{"formula": "SnSTe", "case": "sheet", "xc": "PBEsol", "density of states N(E) averaged over approximately EF ± 0.2 eV [states/eV per atom]": 0.593}
{"formula": "hexagonal PdRuSi", "sg": "P6̄2m", "xc": "PBEsol", "density of states N(E) averaged over approximately EF ± 0.2 eV [states/eV per atom]": 0.898, "spin polarization near EF [%]": -8.34, "maximum local spin moment [μ_B]": 0.221}
{"formula": "monoclinic EuGaO₃", "sg": "C2/m", "case": "-0.8% strain applied along the [100] axis", "xc": "PBEsol", "density of states N(E) averaged over approximately EF ± 0.2 eV [states/eV per atom]": 0.884, "spin polarization near EF [%]": 100, "maximum local spin moment [μ_B]": 5.956, "strain energy [meV per atom]": 0.334, "uniaxial tensile stress (negative in compression) [GPa]": -0.967}
{"formula": "NbSSe", "case": "2D sheet, isotropic in-plane strain of +0.5%", "xc": "PBE", "density of states N(E) averaged over approximately EF ± 0.2 eV [states/eV per atom]": 0.946, "strain energy [meV per atom]": 0.614, "avg. in-plane σ2D (tension > 0) [N/m]": 0.647}
{"formula": "Ba2CaOsO6", "sg": "Fm-3m", "xc": "PBE", "remark": "not the ground state", "density of states N(E) averaged over approximately EF ± 0.2 eV [states/eV per atom]": 0.483, "spin polarization near EF [%]": 75.86, "maximum local spin moment [μ_B]": 1.149}
{"formula": "Sn3Si2C3", "sg": "P3m1", "xc": "PBE", "density of states N(E) averaged over approximately EF ± 0.2 eV [states/eV per atom]": 0.253}
{"formula": "orthorhombic Hf₄ZrC₂N₃", "sg": "Imm2", "xc": "vdW-DF-cx", "density of states N(E) averaged over approximately EF ± 0.2 eV [states/eV per atom]": 0.269}
{"formula": "tetragonal Ti₂Nb₂VN₅", "sg": "I4mm", "case": "(100) plane strained biaxially by +2%, remaining dimensions unchanged", "xc": "PBEsol", "density of states N(E) averaged over approximately EF ± 0.2 eV [states/eV per atom]": 0.536, "average in-plane stress (tensile positive) [GPa]": 12.72}